crystal & space group & system & functional & atomic volume [Å^3/atom] \\
\hline
PtPd2 & P-3m1, #164 & +2% (0001) biaxial strain & EAM (force field) & 15.0 \\